First-principles data

[HSE12s] Pd3In (Pm-3m, #221), point defect Zn_In, 1 out of 8: electronic density of states near the Fermi level (within about 0.4 eV) = 0.511 states/eV per atom
[DFT-HSE06] In4N3P (P3m1, #156): electronic density of states near the Fermi level (within about 0.4 eV) = 0.061 states/eV per atom
[DFT-HSE06] famatinite (Cu3SbS4), point defect Hf_Sb, 1 out of 4: electronic density of states near the Fermi level (within about 0.4 eV) = 0.281 states/eV per atom
[vdW-DF-C09] BaZn2Al (R-3m, #166), neutral point defect Al_Zn, supercell of 32 atoms: electronic density of states near the Fermi level (within about 0.4 eV) = 0.621 states/eV per atom
[DFT-PBEsol] Ni4Cu3Zn (I4/mmm, #139): electronic density of states near the Fermi level (within about 0.4 eV) = 1.343 states/eV per atom
[HSE03+SOC] NaSrTa2O6 (Cmmm, #65): electronic density of states near the Fermi level (within about 0.4 eV) = 0.160 states/eV per atom
[DFT-r2SCAN] Sc5TeSe5 (P-1, #2), point defect Cl_Se (site 3 of 3), 1 out of 15: electronic density of states near the Fermi level (within about 0.4 eV) = 0.495 states/eV per atom
[DFT-PBEsol] GdRu3B2 (P6/mmm, #191), point defect Al_B, 1 out of 12: electronic density of states near the Fermi level (within about 0.4 eV) = 0.706 states/eV per atom, spin polarization around the Fermi energy = 5.22 %, M_tot per cell = 40.54 μB, largest local magnetic moment (spin contribution) = 7.017 μB
[DFT-PBEsol] La2Ir4ZnGe3 (P-4m2, #115), neutral point defect Ge_Ir (site 1 of 3), supercell of 30 atoms: electronic density of states near the Fermi level (within about 0.4 eV) = 0.572 states/eV per atom
[DFT-r2SCAN] In2AlPAs2 (P-3m1): electronic density of states near the Fermi level (within about 0.4 eV) = 0.411 states/eV per atom
[DFT-r2SCAN] Mg3Y3CuGe2 (P-62m), neutral H interstitial, 27-atom cell: electronic density of states near the Fermi level (within about 0.4 eV) = 0.370 states/eV per atom
[DFT-r2SCAN] IrAg2CuAl4 (P3m1, #156): electronic density of states near the Fermi level (within about 0.4 eV) = 0.234 states/eV per atom
[DFT (LDA)] IrPt2PdSi4 (Pm, #6): electronic density of states near the Fermi level (within about 0.4 eV) = 0.240 states/eV per atom
[DFT-r2SCAN] HfZr4C2N3 (I4mm, #107), point defect Ti_Zr (site 3 of 4), 1 out of 20: electronic density of states near the Fermi level (within about 0.4 eV) = 0.258 states/eV per atom
[DFT-r2SCAN] W7Mo5 (Cmmm), neutral W vacancy (site 3 of 3), 24-atom cell: electronic density of states near the Fermi level (within about 0.4 eV) = 0.561 states/eV per atom
[DFT-r2SCAN] Mn3Fe3Pt2Ni2 (P4mm): electronic density of states near the Fermi level (within about 0.4 eV) = 0.607 states/eV per atom, spin polarization around the Fermi energy = -22.15 %, largest local magnetic moment (spin contribution) = 3.827 μB
[DFT-HSE06] Zr3Pt2NiAl3 (P-62m, #189): electronic density of states near the Fermi level (within about 0.4 eV) = 0.254 states/eV per atom
[TASK] HfPd2In (P4/mmm, #123), point defect Ag_In, +1.6% biaxial strain in the (001) plane (indexed on the ordered cell), 25% Ag doping: electronic density of states near the Fermi level (within about 0.4 eV) = 0.487 states/eV per atom
[DFT-r2SCAN] Pd2Au3Cu (C2/m): electronic density of states near the Fermi level (within about 0.4 eV) = 0.411 states/eV per atom
[DFT-PBEsol] CaLaAuCu (F-43m, #216): electronic density of states near the Fermi level (within about 0.4 eV) = 0.667 states/eV per atom
[DFT-HSE06] Zn2Ga (I4/mmm, #139), neutral point defect V_Zn, supercell of 27 atoms (remark: doubtful): electronic density of states near the Fermi level (within about 0.4 eV) = 0.226 states/eV per atom
[HSEsol] In2GaTe2Se (I4mm, #107): electronic density of states near the Fermi level (within about 0.4 eV) = 0.386 states/eV per atom
[mBEEF] Pd3NiGa4 (R3), Au substituting for Ni, 1 in 4: electronic density of states near the Fermi level (within about 0.4 eV) = 0.253 states/eV per atom
[DFT-PBEsol] CaLa2CrO6 (R-3): electronic density of states near the Fermi level (within about 0.4 eV) = 0.368 states/eV per atom, spin polarization around the Fermi energy = 100 %, largest local magnetic moment (spin contribution) = 1.693 μB
[GFN1-xTB (tight binding)] WTiMo2S8 (Pmm2, #25) (remark: doubtful: it relaxed to a cell whose proportions differ from the given one's by over 8%): electronic density of states near the Fermi level (within about 0.4 eV) = 0.432 states/eV per atom
[r2SCAN+SOC] Ba2Pt4Ga3Sb (C222, #21), point defect Ag_Pt (site 1 of 3), 1 out of 12: electronic density of states near the Fermi level (within about 0.4 eV) = 0.395 states/eV per atom
[DFT-r2SCAN] Hf2Nb2CN3 (P2/m, #10): electronic density of states near the Fermi level (within about 0.4 eV) = 0.363 states/eV per atom
[DFT-r2SCAN] Cr4AuGeC2 (P-6m2, #187), point defect Co_Cr (site 2 of 2), 1 out of 16 (remark: doubtful: the cells may be in different spin or electronic states, so their differences needn't come from the stated change): electronic density of states near the Fermi level (within about 0.4 eV) = 0.705 states/eV per atom, M_tot per cell = 23.98 μB
[DFT-r2SCAN] NbWMo2C2 (P21), neutral H interstitial, 24-atom cell: electronic density of states near the Fermi level (within about 0.4 eV) = 0.462 states/eV per atom
[DFT (LDA)] SrZn3Ga2 (P6/mmm, #191), neutral point defect O_i, supercell of 36 atoms: electronic density of states near the Fermi level (within about 0.4 eV) = 0.322 states/eV per atom
[HLE17] Pt3Pd5 (R-3m, #166), neutral point defect V_Pd (site 1 of 3), supercell of 32 atoms: electronic density of states near the Fermi level (within about 0.4 eV) = 1.577 states/eV per atom
[DFT-PBEsol] CaPd3Au2 (P6/mmm, #191), point defect Pt_Pd, 16.7% Pt doping: electronic density of states near the Fermi level (within about 0.4 eV) = 0.562 states/eV per atom